Formula; System; Functional; Remark; Result
interstitial H near the interface of pseudomorphic In0.5Ga0.5As on InP(001); 3.1 Å into the In0.5Ga0.5As from interface 1, bonded to 1 As at charge +1, bonded to 1 Ga at charge -1; HSE; "one site in one model; a metastable level; this method missed its lab check; includes rebonding"; ΔQ between the relaxed geometries of charge states 0 and -1 11.4 amu^½ Å
amorphous GaZnO_x (Ga/Zn = 1/5); "Zn atom (bonded to 4 O; 3.28 Å from the defect) at an O vacancy holding one H (charge +1; as H on metal; the missing O was bonded to 1 Ga and 3 Zn; nearest metals Zn at 1.9 Å, Ga at 2.0 Å, Zn at 2.0 Å, Zn at 2.4 Å and Zn at 3.1 Å)"; r²SCAN; "not checked against measurements; a learned potential made the glass; without the cell's charged background, about 0.2 eV higher per unit of positive charge; with the core hole its sign may differ"; "initial-state contribution to the Zn 1s binding energy shift from the average over Zn atoms in the defect-free film -0.35 eV; Zn 1s binding energy shift in the initial-state approximation, relative to the same atom without the defect 0.01 eV"